Simulation summary

compound & symmetry & case & functional & density of states N(E) averaged over approximately E_F ± 0.4 eV [states/eV per atom] \\
\hline
Ti-Nb-Co compound TiNbCo6 & Fm-3m, #225 & Hf replacing Ti, on 1 of 4 sublattice sites & AM05 & 1.318 \\